Calculated properties

compound & symmetry & functional & remark & result \\
\hline
NiSeS & Pmn21 & DFT-r2SCAN & - & largest atomic moment 1.22 μB; magnetisation 0.00 T; lead of parallel spins over the best other order -136 meV per magnetic atom \\
Rb-Ag-Pb-Bi compound Rb$_8$Ag$_2$PbBi$_5$ & P1, No. 1 & r2SCAN+rVV10 & - & largest atomic moment 0.12 μB; magnetisation 0.01 T; size of the spin polarisation at Fermi level 70 %; lead of parallel spins over the best other order 10.9 meV per magnetic atom \\
Sc$_6$RhTe$_2$ (scandium rhodium telluride) & P-62m, No. 189 & r2SCAN+rVV10 & the magnetic order is undecided & largest atomic moment 0.10 μB; magnetisation 0.06 T; size of the spin polarisation at Fermi level 14 %; lead of parallel spins over the best other order 2 meV per magnetic atom \\
Li$_2$Ni$_3$O$_5$ (lithium nickel oxide) & C2/m, No. 12 & r2SCAN+U & the magnetic order is undecided & largest atomic moment 1.48 μB; magnetisation 0.55 T; size of the spin polarisation at Fermi level 100 %; lead of parallel spins over the best other order 1 meV per magnetic atom \\